- La8Sb3AsTe4 [R-3m, rhombohedral]: r2SCAN+rVV10 density of states at the Fermi level with spin-orbit coupling 0.42 per eV per atom